compound & symmetry & case & theory & calculated band gap [eV] & measured \\
\hline
1T-ZrS$_{2}$ & - & no spin & r²SCANh & 1.9 & ZrS2 (1T, P-3m1): band gap = 1.68 eV \\
Cd3O2S & Cc & - & hybrid DFT (HSE06) & 1.1 & - \\